Formula & Space group & Case & Functional & Local magnetic moment on Ge in the most stable configuration [Bohr magnetons] & Ground-state relaxation volume [Å3] & Shortest Ge-W distance in the lowest-energy state [Å] & Shortest Ge-Si distance in the lowest-energy state [Å] \\
\hline
WSi2 & I4/mmm, no. 139 & migration of the Ge interstitial & DFT-r2SCAN & 0 & 21.4 & 2.63 & 2.63 \\